[HSE] F3KLi2 [Immm, no. 71], (010)-plane biaxial strain: +1.6% (remark: without LO-TO splitting): maximum zone-center phonon frequency (no LO-TO splitting) = 446 cm⁻¹